Calculated properties

Al2AgCuCo4 [Cmmm], +1.5% biaxial strain parallel to (001) | r2SCAN meta-GGA | strain normal to the (001) plane: -1.233 %